Calculated properties

* gaseous MoHCl3⁻, quartet, anion of: trichlorohydridomolybdenum: ωB97X-D3(BJ) Hirshfeld ρs per Cl atom 0.14